Calculations on an O atom (bonded to 1 In, 1 Ga and 2 Zn; 3.62 Å from the defect) at an O vacancy holding one H (charge -1; as H on metal; the missing O was bonded to 1 In, 1 Ga and 2 Zn; nearest metals Ga at 1.7 Å, Zn at 2.0 Å, Zn at 2.4 Å, In at 3.1 Å and Ga at 3.2 Å) in amorphous-phase InGaZnO<sub>4</sub> with r²SCAN (remark: not checked against measurements; a learned potential made the glass; it may ionize in a larger cell; metals trap two of the electrons, and in HSE06 such forms are almost never as stable as charge +1; without the cell's charged background, about 0.2 eV higher per unit of positive charge; with the core hole its sign may differ) yield an initial-state O 1s binding energy relative to the average for oxygen in the defect-free film of -0.04 eV and an O 1s binding energy shift without final-state effects, relative to the same atom in the absence of the defect of -0.05 eV.
With r²SCAN, we obtain for an O atom (bonded to 2 In and 2 Zn; 2.78 Å from the defect) at an O vacancy (charge 0; the missing O was bonded to 1 In and 2 Zn; nearest metals In at 1.2 Å, Zn at 2.3 Å, Zn at 2.4 Å, In at 3.0 Å and Zn at 3.1 Å) in a-In–Ga–Zn–O with cation ratio In:Ga:Zn = 2:1:3 (remark: not checked against measurements; a learned potential made the glass; includes a lasting rearrangement of the glass; with the core hole its sign may differ) an initial-state O 1s binding energy relative to the average for oxygen in the defect-free film of -0.31 eV and an O 1s binding energy shift without final-state effects, relative to the same atom in the absence of the defect of 0.37 eV.
With r²SCAN, we obtain for an O atom (bonded to 2 Ga and 1 Zn; to 3 Ga without the defect; 2.50 Å from the defect) at an O vacancy (charge +2; the missing O was bonded to 1 Ga and 2 Zn; nearest metals Zn at 2.1 Å, Ga at 2.5 Å, Zn at 2.5 Å, Ga at 2.6 Å and Ga at 3.7 Å) in amorphous Ga-Zn mixed oxide with a molar Ga-to-Zn ratio of 1:2 (remark: not checked against measurements; a learned potential made the glass; without the cell's charged background, about 0.2 eV higher per unit of positive charge; with the core hole its sign may differ) an initial-state O 1s binding energy relative to the average for oxygen in the defect-free film of 0.55 eV and an O 1s binding energy shift without final-state effects, relative to the same atom in the absence of the defect of -0.04 eV.
With r²SCAN, we obtain for an O atom (bonded to 2 In, 1 Ga and 1 Zn; 3.29 Å from the defect) at an O vacancy (charge 0; the missing O was bonded to 2 In, 1 Ga and 1 Zn; nearest metals Ga at 1.7 Å, Zn at 1.7 Å, In at 2.5 Å, In at 3.0 Å and Ga at 3.5 Å) in a-In–Ga–Zn–O with cation ratio In:Ga:Zn = 5:1:3 (remark: not checked against measurements; a learned potential made the glass; with the core hole its sign may differ) an initial-state O 1s binding energy relative to the average for oxygen in the defect-free film of 0.08 eV and an O 1s binding energy shift without final-state effects, relative to the same atom in the absence of the defect of -0.18 eV.
With r²SCAN, we obtain for an O atom (bonded to 3 In; 3.98 Å from the defect) at an O vacancy holding one H (charge +1; as H on metal; the missing O was bonded to 1 In, 1 Ga and 1 Zn; nearest metals Ga at 1.7 Å, Zn at 2.1 Å, In at 2.1 Å, In at 3.6 Å and In at 3.8 Å) in a-In–Ga–Zn–O with cation ratio In:Ga:Zn = 2:1:1 (remark: not checked against measurements; a learned potential made the glass; without the cell's charged background, about 0.2 eV higher per unit of positive charge; with the core hole its sign may differ) an initial-state O 1s binding energy relative to the average for oxygen in the defect-free film of -0.20 eV and an O 1s binding energy shift without final-state effects, relative to the same atom in the absence of the defect of -0.03 eV.
Calculations on an O atom (bonded to 1 In, 1 Ga and 1 Zn; 3.07 Å from the defect) at an O vacancy holding one H (charge +1; as H on metal; the missing O was bonded to 3 In and 1 Ga; nearest metals In at 1.9 Å, In at 2.2 Å, In at 2.6 Å, Ga at 2.7 Å and In at 3.8 Å) in a-In–Ga–Zn–O with cation ratio In:Ga:Zn = 3:2:1 with r²SCAN (remark: not checked against measurements; a learned potential made the glass; without the cell's charged background, about 0.2 eV higher per unit of positive charge; with the core hole its sign may differ) yield an initial-state O 1s binding energy relative to the average for oxygen in the defect-free film of -0.08 eV and an O 1s binding energy shift without final-state effects, relative to the same atom in the absence of the defect of -0.14 eV.
With r²SCAN, we obtain for an O atom (bonded to 3 In; 3.66 Å from the defect) at an O vacancy holding one H (charge +1; as H on metal; the missing O was bonded to 4 In and 1 Zn; nearest metals Zn at 1.9 Å, In at 2.4 Å, In at 2.6 Å, In at 2.8 Å and In at 2.8 Å) in amorphous In-Zn mixed oxide with a molar In-to-Zn ratio of 5:1 (remark: not checked against measurements; a learned potential made the glass; without the cell's charged background, about 0.2 eV higher per unit of positive charge; with the core hole its sign may differ) an initial-state O 1s binding energy relative to the average for oxygen in the defect-free film of -0.03 eV and an O 1s binding energy shift without final-state effects, relative to the same atom in the absence of the defect of 0.03 eV.
With r²SCAN, we obtain for an O atom (bonded to 3 In; 2.37 Å from the defect) at interstitial H (charge +1; as a hydroxyl; nearest metals In at 2.5 Å, In at 2.8 Å, In at 2.9 Å, In at 3.1 Å and In at 3.1 Å) in a-In–Ga–Zn–O with cation ratio In:Ga:Zn = 3:1:1 (remark: not checked against measurements; a learned potential made the glass; without the cell's charged background, about 0.2 eV higher per unit of positive charge; with the core hole its sign may differ) an initial-state O 1s binding energy relative to the average for oxygen in the defect-free film of 0.46 eV and an O 1s binding energy shift without final-state effects, relative to the same atom in the absence of the defect of 0.31 eV.